First-principles data

Nd5Co2O12 in C2/m, #12 | r2SCAN meta-GGA | mean atomic volume: 13.9 Å3/atom